We ran DFT-r2SCAN on Si: the Si(001) surface with 2 Ge, 1 Si and 2 H added, structure 51c585 and found that its ΔE vs. initial structure is -0.27 eV.